With DFT (r2SCAN), we obtain for ordered Pb4SnSe3Te1.5S0.5 (Pm) (remark: doubtful: it includes the strain energy of another functional's geometry) an energy of mixing from Pb4SnSe3Te2 and Pb4SnSe3S2 in the R3m structure of 7.047 meV/atom.